Simulation summary

- zinc-blende mercury(II) selenide (F-43m, No. 216), substitutional Ir impurity at the Hg site (Ir_{Hg}), 1 of 16 replaced: r2SCAN (remark: doubtful: the moment doesn't fit the electron count, so bands are partly filled on this k-mesh) total spin magnetic moment of the cell 2.037 Bohr magnetons, largest local magnetic moment (spin contribution) 1.011 Bohr magnetons